Task: estimate the ωB97M-V/C-PCM//B3LYP-D4 result for the aqueous oxidation of the Ge-Si bond of Ge(OH)3-SiH3 (a cluster model of SiGe) by peracetic acid (3 further explicit waters, etchant at 1 mol/L, multistep oxidation) (remark: this method missed its lab check; the change with temperature is unreliable; ωB97M-V's barriers for Ge and SiGe are far above those from measured etch rates).
Answer: per-bond log10 TST rate (rate in s⁻¹) for 1 M etchant at T = 80 °C 0.4

Task: estimate the r2SCAN+rVV10 result for a sliding vdW homobilayer of GaS (0° twist, initial stacking AbbA BccB, final stacking AbbA CaaC) (under 8 GPa of vertical compressive stress, atomic planes lettered upward, capitals mark anions) (remark: not checked against measurements).
Answer: second-order 2D elastic constant C<sub>12</sub> of a single sheet 22.9 N/m

Q: What does harmonic transition-state theory on optB88-vdW//rev-vdW-DF2 give for the conversion of surface-bound O<sub>2</sub> to 2 O adatoms on the Rh(211) facet with an EtCp surface density of 1.7 per nm² (1.78 nm² surface supercell) (remark: the same calculation in rev-vdW-DF2 missed its lab check on clean surfaces' barriers; any barrier to entering the layer is left out)?
A: The log10 of the reactive sticking probability at 300 °C, assuming no blocking by the layer is 0.0.

Task: estimate the HSE06 on r2SCAN geometries result for an O atom (bonded to 2 In and 2 Ga; 3.63 Å from the defect) at an O vacancy (charge 0; the missing O was bonded to 2 In, 1 Ga and 1 Zn; nearest metals Zn at 1.7 Å, In at 2.1 Å, In at 2.1 Å, Ga at 2.5 Å and In at 3.3 Å) in amorphous InGaZnO_x (In/Ga/Zn molar ratio 1/2/1) (remark: such values missed their lab check; a learned potential made the glass).
Answer: NQCC C_Q for ¹⁷O 2.35 MHz

Q: What does DD-RSH-CAM give for Au on Zn's site in MgZnO2 [Pmc21] (an ordered alloy) (remark: spin-orbit coupling matters here, and is left out; less sure for a partly filled d or f shell; a charge may not be stable; the host's gap may be too wide; this method missed its lab check)?
A: The charge-state transition level (2+/3+) referenced to the VBM is 0.05 eV and the charge-state transition level (2+/3+) under the CBM is 5.68 eV.

Q: What does rev-vdW-DF2 give for H in place of one Si atom 5.1 Å below the Si-terminated C49-TiSi2(021) surface (axes a < c < b, H sits at the side of the vacancy, whose formation is included) (remark: this method missed its lab check on pure metals; the real surface would probably be partly covered by its own adatoms)?
A: The substitution energy of H for Si, H from gaseous ½ H<sub>2</sub>, Si returned to solid Si is 1.86 eV.

Task: estimate the HSE06 result for Y<sub>C</sub> in cubic diamond (carbon) (q = 0, S = 1/2, approximate Cs symmetry).
Answer: net spin magnetization summed over all C sites 0.89 electrons and net spin magnetization summed over all Y sites 0.12 electrons

Task: estimate the r²SCAN result for a Zn atom (bonded to 4 O; 3.90 Å from the defect) (the higher in coupling of 2 such) at an O vacancy holding one H (charge -1; as H on metal; the missing O was bonded to 2 In, 1 Ga and 1 Zn; nearest metals In at 1.8 Å, Zn at 1.9 Å, Ga at 2.3 Å, In at 2.6 Å and Zn at 3.0 Å) in amorphous InGaZnO<sub>4</sub> (a-InGaZnO<sub>4</sub>) (remark: such values missed their lab check; a learned potential made the glass; it may ionize in a larger cell; metals trap two of the electrons, and in HSE06 such forms are almost never as stable as charge +1).
Answer: nuclear quadrupole coupling constant C_Q of ⁶⁷Zn 23.0 MHz and electric-field-gradient (EFG) asymmetry η 0.71

Task: estimate the r2SCAN with a full core hole result for an O atom (neighbours Ga at 1.81 Å (which has 4 O), Zn at 2.06 Å (5 O), In at 2.23 Å (6 O), In at 2.31 Å (6 O); 2.72 Å from the defect) at an O vacancy (charge +2; the missing O was bonded to 1 In, 2 Ga and 1 Zn; nearest metals Zn at 2.4 Å, Ga at 2.5 Å, In at 2.8 Å, Ga at 2.9 Å and Ga at 3.5 Å) in amorphous In-Ga-Zn oxide (In:Ga:Zn = 3:2:1) (1 eV broadening, energy scale calibrated to ZnO's measured peak) (remark: such values missed their lab check; a learned potential made the glass).
Answer: rising-edge energy at 0.25 Mb in the O K-edge absorption spectrum 532.22 eV, intensity-weighted mean energy of the O K-edge absorption (528–548 eV) 538.39 eV, position of the 1st of 3 absorption peaks at the O K edge 534.1 eV, energy of the 2nd of 3 peaks in the O K-edge XANES 537.5 eV and O K-edge XAS peak energy E<sub>peak</sub> (3rd of 3) 542.3 eV

Q: What does LDA on r2SCAN+rVV10 geometries give for a free-standing (110) film of 6 cation layers cut from rutile (P42/mnm) GeO2 (2×1 cell, bare, doped with 2 Y for Ge and 1 O vacancy per 36 Å² cell, dopants in the middle layers) (remark: not checked against measurements)?
A: The solution energy (taking up bixbyite Y2O3 and giving off rutile GeO2) is 1.479 eV per Y and the absolute change in vacuum-level offset upon doping is 0.41 eV.

Q: What does HSE06 give for the (Ta<sub>Zr</sub> + Cl<sub>O</sub>) complex in monoclinic zirconium dioxide (charge -1, spin 1/2, on the O site with 3 Zr at a mean 2.09 Å, about C1 symmetry, nucleus: O with 3 Zr at 2.04 to 2.15 Å, 3.44 Å from the atom with the most spin) (remark: this charge is never the stable one)?
A: The ¹⁷O isotropic hyperfine coupling constant is -4.84 MHz, the A<sub>dip</sub>(¹⁷O) (A∥ = A<sub>iso</sub> + 2A_dip) is -1.91 MHz, the spin-up minus spin-down electron count in the atom's Voronoi cell is 0.023 electrons, the s-orbital spin population in the atom's PAW sphere is 0.001 electrons and the atomic p spin population ρ<sub>p</sub> (PAW sphere) is 0.008 electrons.

Q: What does rev-vdW-DF2 give for F* on O-precovered, Si-terminated tetragonal WSi<sub>2</sub>(112) (12.1 O/nm²) (1.24 nm² surface supercell) (remark: the surface itself rearranges; the layer rearranges into a higher form than its reference, and a lower one may exist; may include a further rebuilding of the surface)?
A: The shortest F-Si distance (adsorbate F, surface Si) is 1.58 Å.

Q: What does RPBE give for O vacancy close to the Si(001)/SiO<sub>2</sub> interface (0.0 Å into the Si from interface 1, total charge 0, reaction: Si-Si + NH3 → Si-NH2 + H-Si) (remark: one path at one site in one model; the bonds that change differ from those named; may include a change elsewhere in the stack; more than one step, with one saddle converged; not checked against measurements)?
A: The forward energy barrier is 2.02 eV and the backward barrier is 1.26 eV.

Task: estimate the PBEsol on r2SCAN+rVV10 geometries result for a ferroelectric Pca2_1 Hf<sub>0.5</sub>Zr<sub>0.5</sub>O<sub>2</sub>(001) film sandwiched between W(110) electrodes under short-circuit conditions (8 cation planes thick, ordered alloy, bcc W strained to fit the film, abrupt single-domain model, polarization counted from cubic fluorite, with Sr in place of all the outermost cations and 1 O removed for each outermost cation at its top interface, polarized away from the top interface) (remark: not checked against measurements).
Answer: ΔΦ<sub>Bn</sub> (top interface, vs. stoichiometric interface) -0.46 eV

Q: What does PBEsol on HSE06 geometries give for the (In<sub>Ga</sub> + Fe<sub>Ga</sub>) complex in gallium nitride (charge 0, spin 5/2, about Cs symmetry, nucleus: In with 4 N at 2.10 to 2.11 Å, part of the defect, 3.21 Å from the atom with the most spin)?
A: The ¹¹⁵In nuclear quadrupole coupling constant is 30.5 MHz and the spin-up minus spin-down electron count in the atom's Voronoi cell is 0.014 electrons.

Q: What does r2SCAN+rVV10 give for Pca2₁ Hf<sub>0.5</sub>Zr<sub>0.5</sub>O<sub>2</sub> with Sr on 6.25% and Nb on 12.5% of the cation sites (zero stress, single Hf<sub>13</sub>Zr<sub>13</sub>Nb<sub>4</sub>Sr<sub>2</sub>O<sub>64</sub> SQS, single domain, axis 1 ∥ long axis, axis 3 ∥ P (fluorite reference))?
A: The clamped-ion contribution to the piezoelectric constant e33 is 0.61 C/m², the ionic contribution to the piezoelectric coefficient e33 is -1.87 C/m² and the clamped-ion elastic constant C33 is 434 GPa.

Task: estimate the rev-vdW-DF2 result for the reaction Mo(PF3)* → Mo* + PF3* on Mo/N-terminated β-Mo2N(001) (remark: further bonds break past the saddle).
Answer: d<sub>TS</sub>(Mo-P), breaking bond 3.66 Å, ν<sub>imag</sub> of the transition state (magnitude, slab frozen) 57 1/cm, net charge on the adsorbate at the saddle point (Bader partitioning) -0.81 e and ΔE<sub>ZPE</sub>‡ for the forward reaction -0.02 eV

Task: estimate the PBEsol result for random vacancies on the Hf sublattice of tetragonal dihafnium silicide [I4/mcm, No. 140] (6.2 defects per 100 lattice sites, i.e. 9% of the Hf sublattice) (remark: not fully relaxed).
Answer: g(E<sub>F</sub>), electronic density of states per atom at the Fermi level 0.67 states/(eV atom)

Q: What does HISS give for the (F<sub>C</sub> + C<sub>Si</sub>) complex in 4H-silicon carbide (occupying the hexagonal Si and quasi-cubic (k) C sites, and after gaining an electron the hexagonal C and hexagonal Si sites, net magnetization 1 μB in charge state -2 and 0 μB in charge state -3, metastable in charge state -3) (remark: one charge is never the lowest (negative U); such values missed their lab check)?
A: The vertical absorption energy for exciting an electron from the defect at charge -3 to the conduction band is 0.74 eV and the vertical emission energy for radiative capture of a hole by the defect in charge state -3 is 2.95 eV.

Q: What does one-shot HSE06 on r2SCAN+rVV10 orbitals and geometries give for a (10-10) slab in vacuum with 6 cation layers cleaved from bulk wurtzite ZnO (space group P6_3mc) (2×1, bare film, 2 substitutional N on O sites and 1 O vacancy in each 34 Å² cell, dopants in the surface-most cation layer) (remark: the same calculation in r2SCAN+rVV10 missed its lab check; unsure, as the film's gap is nearly or fully closed in r2SCAN+rVV10 with the dopants in the middle)?
A: The segregation energy relative to the middle of the film (negative if favorable) is -0.789 eV per N.

Task: estimate the r2SCAN+rVV10 result for the reaction HfI3* + F* → Hf vacancy + HfFI3(g) at a top Hf atom (originally bonded to 6 F) on non-crystalline HfOF<sub>2</sub> (surface unit cell of 1.39 nm²) (remark: not checked against measurements; a state may be metastable; one site of one small amorphous model).
Answer: E<sub>des</sub> of the etch product 2.49 eV

Q: What does ωB97M-V//r2SCAN+rVV10 give for the reaction In(CH3)3(g) → In(CH3)2* + CH3* (dissociative adsorption; In(CH3)2 goes to the P atom and CH3 to the In atom) at two bonded surface atoms (bare In and bare P) on clean InP(111)A-(2×2) surface (surface cell area 1.80 nm²) (remark: not checked against measurements)?
A: The adsorption energy prior to reaction, negative for binding is -1.01 eV and the energy of reaction, from isolated reactants to product is -1.73 eV.

Q: What does r2SCAN+rVV10 give for rock salt GaN with Be on 8.33% of the cation sites and Sn on 8.33% of the cation sites (stress-free, one quasi-random Ga40Be4Sn4N48 cell) (remark: this method missed its lab check)?
A: The total energy difference with respect to the wurtzite phase is 802.6 meV per formula unit.

Q: What does r2SCAN molecular dynamics give for the recoil ejection of WF from the surface of F/W(110) at a coverage of 7.1 atoms/nm² (WF kicked as a unit along the outward surface normal, shared ligands included, bound by 10 W-W, 1 W-F and 1 F-W bonds, W 1.55 Å below the topmost atom, 0.85 nm² supercell, T = 0 K, one 11.99 eV recoil trajectory)?
A: The WF restoring force (t = 16.02 fs) is 4.40 eV/Å, the WF restoring force (t = 33.33 fs) is 4.39 eV/Å, the WF restoring force (t = 51.21 fs) is 3.45 eV/Å, the WF restoring force (t = 74.23 fs) is 3.60 eV/Å, the WF restoring force (t = 100.27 fs) is 2.85 eV/Å and the WF restoring force (t = 134.67 fs) is 2.23 eV/Å.

Task: estimate the ωB97M-V/SMD//B3LYP-D4 with no outer waters result for aqueous [Ir(C2H3O2)(H2O)5]²⁺ (octahedral, singlet, ligand bound by 1 carboxyl O; ligand, in any protonation state: acetate).
Answer: Wiberg bond index between Ir and the carboxyl O of the ligand 0.47, minimum iridium–water Wiberg bond index 0.33 and largest Ir–O(water) Wiberg bond index 0.43

Q: What does LAK on r2SCAN geometries give for an O atom (bonded to 3 Ga at 1.86 to 1.91 Å) (the higher in coupling of 2 such) in amorphous In-Ga oxide (In:Ga = 1:5) (defect-free, quenched sample 8) (remark: such values missed their lab check; a learned potential made the glass)?
A: The NQCC C_Q for ¹⁷O is 6.02 MHz.

Q: What does BEEF-vdW on rescaled rev-vdW-DF2 geometries give for the Al-terminated NiAl(100) slab with F substituted at one Al site 5.7 Å below the surface (relaxed F position: off-site) (remark: the same calculation in rev-vdW-DF2 missed its lab check on pure metals; the clean slab may be magnetic)?
A: The ΔE for host + HF(g) → host with F replacing one Al + ½ H<sub>2</sub>(g) + Al(s) is 3.62 eV.

Q: What does HSE06 give for near-interface V_O, SiO<sub>2</sub> on Si-strained Si<sub>0.75</sub>Ge<sub>0.25</sub>(110) (z = 2.4 Å into a-SiO<sub>2</sub> (z = 0 at interface 1), bonding neighbors: 2 Si) (remark: one site in one model; this method missed its lab check)?
A: The isotropic Si-29 hyperfine coupling constant of the atom with the largest spin density, charge state +1 is -1110.3 MHz.

Task: estimate the r²SCAN result for an H atom (neighbours Ga at 1.66 Å (which has 3 O), In at 2.19 Å (5 O), In at 2.44 Å (5 O); nearest O at 2.66 and 2.84 Å) at an O vacancy holding two H (charge +2; as one H on metal and a hydroxyl; the missing O was bonded to 2 In and 2 Ga; nearest metals Ga at 1.9 Å, In at 2.2 Å, In at 2.3 Å, Ga at 3.3 Å and Ga at 3.5 Å) in amorphous In-Ga-O with In:Ga = 2:1 (remark: such values missed their lab check, which had only other elements; a learned potential made the glass).
Answer: nuclear quadrupole coupling constant C_Q of ²H 0.055 MHz and electric-field-gradient (EFG) asymmetry η 0.48

Task: estimate the r²SCAN result for an In atom (bonded to 5 O; 2.87 Å from the defect) at interstitial H (charge -1; as a hydroxyl; nearest metals Zn at 2.5 Å, Zn at 2.6 Å, Zn at 2.7 Å, Zn at 2.7 Å and In at 2.9 Å) in amorphous In-Zn-O with In:Zn = 1:3 (remark: such values missed their lab check, which had only other elements; a learned potential made the glass; it may ionize in a larger cell; metals trap two of the electrons, and in HSE06 such forms are almost never as stable as charge +1; includes a lasting rearrangement of the glass).
Answer: ¹¹⁵In nuclear quadrupole coupling constant (C_Q) -154 MHz and electric-field-gradient (EFG) asymmetry η 0.27

Q: What does PBEsol give for the band of the symmetric Si-C stretch of CH3 bonded to Si (mixed with the symmetric Si-O stretch of O bonded to two Si; motion of the slab's own bonds; one mode per cell) at the reacting site after the step O-H* + SiMe3(OEt) → O-SiMe3* + EtOH on a-SiO<sub>2</sub> (4.1 OH/nm²) (1.5 nm² supercell) (remark: not checked against measurements; one small patch, and a learned potential made the glass; the product may have lower forms; less sure, as it couples to atoms that were held; rough, from few k-points)?
A: The IR band intensity per simulation cell (sum over both field directions parallel to the surface) is 11 km/mol.

Q: What does optB88-vdW//rev-vdW-DF2 give for the decomposition of surface-bound CH<sub>3</sub>CH<sub>2</sub>I to surface-bound CH<sub>3</sub>CHI and H on Ru(0001) with 2.0 coadsorbed CH<sub>2</sub>CHCHCH<sub>2</sub> per nm² (1.02 nm² surface supercell) (remark: the same calculation in rev-vdW-DF2 missed its lab check on clean surfaces' barriers; only an estimate, as no saddle converged; the clean surface's value is doubtful; further bonds break past the saddle; the top lies below the separated reactants or products)?
A: The E<sub>TS</sub>(covered) − E<sub>TS</sub>(clean), both relative to the gas phase is 0.53 eV.